CaBi2 [Cmcm], (130) surface by r2SCAN+rVV10 => surface energy 0.57 J/m²
FeS2 (100)/Si (100) by r2SCAN+rVV10 with HSE06 band edges => valence offset (film less substrate) -1.22 eV, conduction offset (film less substrate) -0.0968 eV
CdGa4As4S [R3m] by r2SCAN+rVV10 => formation energy -0.50 eV per atom
Ge/GaP0.5Sb0.5 on GaAs(110) by HSE06+SOC => hole barrier from the first layer into the second 0.195 eV, calculated first layer's gap 0.711 eV